{"compound": "CoPd", "space_group": "P-3m1", "method": "DFT (r2SCAN)", "volume [Å³/atom]": 13.1}
{"compound": "K2SiH6", "space_group": "Fm-3m", "system": "neutral F interstitial, 36-atom cell", "method": "B1WC", "remark": "doubtful: the run may have ended in a false, metastable or unconverged electronic or spin state", "calculated widest gap near the Fermi level [eV]": 1.851, "calculated gap between filled and empty levels [eV]": 0.741, "net spin moment of the cell [μB]": 0.931, "largest spin moment on one atom [μB]": 0.114}
{"compound": "MgTiIrPt (100)", "space_group": "I-4m2", "system": "10.3-Å-thick slab", "method": "hybrid DFT (HSE06)", "density of states within about 0.2 eV of the Fermi level [states/eV per atom]": 0.562}
{"compound": "A15 V3Au", "space_group": "Pm-3n", "system": "Al_Au center, substituted fraction x = 1/8", "method": "DFT (r2SCAN)", "substitution energy [eV]": -1.08}
{"compound": "VAlF5 (001)", "space_group": "Immm", "system": "7.6-Å-thick slab", "method": "HSEsol", "net moment [μB/atom]": 0.43}
{"compound": "IrSF", "space_group": "P3m1", "system": "isolated sheet, 1 monolayer", "method": "rVV10", "remark": "doubtful", "electron affinity [eV]": 4.03}
{"compound": "V4Cr3Ru", "space_group": "Pmmm", "system": "O_i⁰ center, 32-atom cell, chemical potentials of the pure elements", "method": "rMS-RPBEl", "remark": "doubtful: it includes the strain energy of another functional's geometry", "defect formation energy [eV]": -1.79}
{"compound": "Cs3IrH6 (110)", "space_group": "Fm-3m", "system": "6.3-Å-thick slab", "method": "DFT (LDA)", "calculated smallest direct gap [eV]": 1.527}
{"compound": "ordered TaWS1.5Se2.5", "space_group": "Pm", "method": "rev-vdW-DF2", "density of states within about 0.4 eV of the Fermi level [states/eV per atom]": 0.377}
{"compound": "alpha-MoB2", "space_group": "P6/mmm", "system": "Al substituting for Mo, 1 in 8", "method": "r2SCAN+SOC", "substitution energy [eV]": 0.54}
{"compound": "In2Al4P5Sb", "space_group": "Cm", "system": "H_i⁰ center, 36-atom cell, chemical potentials of the pure elements", "method": "DFT (r2SCAN)", "defect formation energy [eV]": 2.00}
{"compound": "BaIr2BAs (100)", "space_group": "I4mm", "system": "6.0-Å-thick slab", "method": "hybrid DFT (HSE06)", "work function [eV]": 4.11}